formula & case & theory & remark & segregation energy from the film center, negative if favorable [eV per Nb] \\
\hline
free-standing (101) slab of tetragonal (P42/nmc) ZrO2 with 6 cation layers & indexed on a 3.6 × 3.6 × 5.2 Å cell, clean, co-doped with 1 Nb for Zr and 1 N for O per 45 Å² cell in the second cation layer & LDA on r²SCAN+rVV10 geometries & the same calculation in r2SCAN+rVV10 missed its lab check & -0.151 \\